Formula  Symmetry  System  Theory  Remark  Result  observed
Sr2PdCu4Sb3  P-4m2  neutral Ar_{i}, 30-atom cell, from the pure elements  r2SCAN  -  defect formation enthalpy ΔH_f 4.1 eV  -
Zn2HfO4  Imma  Sb substituting for Zn (4-fold site), 1 in 8  DD-PBE0  doubtful  calculated largest gap near E_F 1.489 eV  -
Zr2TiSe3Te3  Cm  -  r2SCAN+D3(BJ)+SOC  -  density of states within about 0.2 eV of the Fermi energy 0.205 states/eV per atom  -
Cs2CuAuCl6  I4/mmm  -  MS0  doubtful: it includes the strain energy of another functional's geometry  enthalpy of formation -1.2 eV/atom  -
Y2Sc3InN6  C2  As_{N} (site 1 of 3), 1 in 18  r2SCAN  -  substitution energy E_sub 3.7 eV  -
ZrSnPtSe5S  Cm  -  MS1  doubtful: it includes the strain energy of another functional's geometry  enthalpy of formation -0.7 eV/atom  -
Ba6Ni5O15  R32  Ga_{Ni} (site 2 of 3), 1 in 5  r2SCAN+rVV10  doubtful: it includes the strain energy of another functional's geometry  substitution energy E_sub -2.3 eV  -
Mg2Rh5B2Ge  P4/mbm  -  mBEEF  -  density of states within about 0.4 eV of the Fermi energy 0.196 states/eV per atom  -
orthorhombic MgSiN2  Pna21  Au substituting for Si, 12.5% Au  PBEsol  -  total spin moment per cell 3 μB; max. atomic spin moment m_s 0.635 μB  -
Pt2NiCu5  Pbam  neutral V_{Ni}, 32-atom cell  r2SCAN  -  average outward breathing displacement of the defect's nearest neighbours -0.016 Å; maximum host-atom displacement 0.077 Å  -
Hf3Zr2Ge3  P63/mcm  Ti substituting for Zr, 1 in 8  PBEsol  -  density of states within about 0.4 eV of the Fermi energy 0.515 states/eV per atom  -
ZnSe  R3m  (11-20) surface, 9.9 Å film  LDA  -  calculated bandgap energy 1.7 eV  bulk ZnSe (zincblende, F-43m): band gap = 2.82 eV (direct)
Y3Ru2In  P4/mmm  (101) surface, 9.8 Å film  optB86b-vdW  doubtful: it includes the strain energy of another functional's geometry  surface energy per unit area 1.8 J/m2  -
Co3PtCu3  R3m  -  PBEsol  -  total magnetic moment per atom 0.7 Bohr magnetons per atom  -
Sr4Al2Ge2AsP  Pm  -  MACE-MPA-0 (machine-learned potential)  -  isotropic shear modulus μ (Hill approximation) 16.91 GPa; VRH-averaged elastic modulus E 43.52 GPa; highest phonon frequency at q = 0 for the cell used in the calculation 429.2 cm⁻¹; energy of mixing ΔE_mix (reference states: Sr2AlGeP and Sr2AlGeAs, both in space group P21/m) 1.250 meV/atom; Poisson's ratio (Voigt–Reuss–Hill average) 0.287; polycrystalline longitudinal sound velocity 3.913 km s⁻¹  -
Ga6N3P2As  Pm  B_{Ga} (site 4 of 6), 1 in 12  LDA  -  density of states within about 0.4 eV of the Fermi energy 0.042 states/eV per atom  -
Au2CuZn4(0001) slab  R-3m  6.8 Å film  r2SCAN  -  surface energy per unit area 1.0 J/m2  -
Hf2Zn2Ga(110) slab  Cmmm  12.0 Å film  mTASK  -  work function φ 3.3 eV  -
MgPd6Zn5  Cmmm  (010) surface, 6.1 Å film  r2SCAN  -  density of states within about 0.2 eV of the Fermi energy 0.425 states/eV per atom  -
HfTeH2  R3m  Sb_{Te}, 1 in 16  HSE06  -  calculated largest gap near E_F 0.675 eV; calculated E_LUMO − E_HOMO 0.000 eV  -
CaAg2Zn2  I4/mmm  (100) surface, 8.3 Å film  HSE06  doubtful: it includes the strain energy of another functional's geometry  surface energy per unit area 0.8 J/m2  -
In3Al4P4Sb3  R3m  neutral V_{Sb} (site 2 of 3), 42-atom cell  LDA  -  density of states within about 0.4 eV of the Fermi energy 0.131 states/eV per atom  -
Cd4Al6O12Te  I-43m  neutral Cd interstitial, 46-atom cell, from the pure elements  SOGGA  doubtful: it includes the strain energy of another functional's geometry  defect formation enthalpy ΔH_f 2.0 eV  -
YScInAl  P4mm  Hg_{In}, 1 in 8  optB88-vdW  doubtful: it includes the strain energy of another functional's geometry  substitution energy E_sub -0.1 eV  -
ScZr4Co5(101) slab  P4/mmm  9.2 Å film  HSE06  -  density of states within about 0.2 eV of the Fermi energy 0.364 states/eV per atom; near-E_F spin polarization 31.69 %; max. atomic spin moment m_s 1.797 μB  -
TiTaB3(001) slab  Cmcm  9.2 Å film  r2SCAN+SOC  -  density of states within about 0.2 eV of the Fermi energy 0.318 states/eV per atom  -
Cs2InCl5  I4mm  neutral V_{Cs}, 32-atom cell, from the pure elements  r2SCAN  -  defect formation enthalpy ΔH_f 6.1 eV  -
TaNb2W2Mo  -  (100) film, about 10 Å thick (on the ordered crystal's own axes), with Co for the outermost Mo  EV93  doubtful  work function φ 3.2 eV  -
CsLiMgS2  C2/m  P substituting for S (5-fold site), 1 in 12  PBEsol+D3(BJ)  -  total spin moment per cell 1 μB; max. atomic spin moment m_s 0.392 μB  -
ScMnCo2C  P2/m  neutral C vacancy, 30-atom cell  HSE06  -  density of states within about 0.4 eV of the Fermi energy 0.170 states/eV per atom; near-E_F spin polarization 19.39 %; total spin moment per cell 34.69 μB; max. atomic spin moment m_s 3.323 μB  -
TaNb3Mo4  Pmmm  -  HSE06  -  density of states within about 0.4 eV of the Fermi energy 0.603 states/eV per atom  -
VMo4(0001) slab  R-3m  8.9 Å film  PBEsol  -  calculated bandgap energy 0.0 eV  -